| Compound | System | Method | Remark | Result |
|---|---|---|---|---|
| hydroxylated α-Al2O3(0001) surface with 15.3 bridging OH groups per nm² | band of the bend of OH bonded to two Al (the 2nd highest in wavenumber of 3 such; 2 modes per cell) at the reacting site before the step O-H* + HfI4 → O-HfI3* + HI, in-plane cell area of 1.4 nm² | DFT-PBEsol | not checked against measurements; less sure, as it couples to atoms that were held; rough, from few k-points | absolute IR intensity A per cell (E ∥ surface, both directions summed) 320 km/mol |
| Al(hfac)(CH3) adsorbed on Ru(0001) | hfac: hexafluoroacetylacetonate | optB88-vdW//rev-vdW-DF2 | the same calculation in rev-vdW-DF2 missed its lab check | reaction energy of formation from solid aluminum and the gases CH4, H2O, HF and H2 5.12 eV |